Simulation summary

the Ga4InAs4Sb (100) surface (space group Imm2) (6.2 Å slab) was studied in N12, where its ionization potential equals 4.47 eV.